r²SCAN on r²SCAN+rVV10 geometries predicts that an N atom (bonded to 2 C, and to Si of the surface) of intact adsorbed 1,2,4-triazole on dried amorphous SiO2, with strained, exposed Si and 1.4 free OH per nm² (coverage 0.69 per nm²) (remark: one small patch, and a learned potential made the glass; the surface is metastable, as it has a lower form) has a Bader charge of N (ground state) of -1.48 e, a Bader charge of N (with the core hole, counting its charge) of -1.27 e and an adsorbate's gain of Bader electrons with the core hole (which overstates the charge transfer) of 0.13.